## V2Ga [No. 63]
DFT-PBEsol results
remark: doubtful: the cells may differ in a second way, such as a distortion that only some of them made, so their differences needn't come from the stated change
formation enthalpy: -0.2 eV/atom

## β-beryllium oxide, +3% (100) biaxial strain, out-of-plane dimension fixed
DFT-HSE06 results
computed Eg: 8.6 eV
experimental value: unstrained BeO (P63mc): band gap = 10.6 eV

## RbPrS2 [No. 166]
DFT-PBEsol results
a: 4.149 Å
c lattice constant: 22.67 Å
ρ: 4.283 g/cm3
average nearest-neighbor distance: 2.941 Å
shortest Pr nearest-neighbour distance: 2.815 Å
first-shell Pr bond distance (max.): 2.815 Å
experimental value: a = 4.222, c = 22.87 Å (α-NaFeO2 type, X-ray diffraction)

## Rh (rhodium) [No. 166], under 6 GPa
TASK results
mean density of states in a window of roughly ±0.2 eV centred on EF: 1.403 states/eV per atom
mean Fermi velocity ⟨vF⟩: 4.366 10⁵ m/s